gaseous Co(tBu-dad)2⁺ (triplet, cation of: bis(1,4-di-tert-butyl-1,4-diazabutadiene)cobalt) was studied in PBE0-D3(BJ)//ωB97X-D3(BJ), where its change in electronic energy from triplet to quintet equals 0.35 eV.